* gaseous RhCp(NCMe), name: (acetonitrile)(cyclopentadienyl)rhodium: PBE0-D3(BJ)//ωB97X-D3(BJ) triplet energy relative to the singlet (without ZPE) 0.41 eV
* gaseous Ru(CO)(tBu-dad), name: carbonyl(1,4-di-tert-butyl-1,4-diazabutadiene)ruthenium: r2SCAN-D4//ωB97X-D3(BJ) (remark: a ground state's spin is unsure) triplet energy relative to the singlet (without ZPE) 0.31 eV